Simulation summary

Formula & Symmetry & System & Method & EA [eV] \\
\hline
wolframite-type magnesium molybdate & #13 & (001) facet, 4.9 Å thin film & DFT (LDA) & 4.41 \\
lithium barium phosphide LiBaP & #187 & (11-20) facet, 13.1 Å thin film & HISS & 1.75 \\
KIrF6 & R-3m & (11-20) surface, 15.2 Å film & DFT-HSE06 & 6.97 \\
aluminum niobate (AlNbO4) & #18 & (010) facet, 9.9 Å thin film & HSEsol & 3.79 \\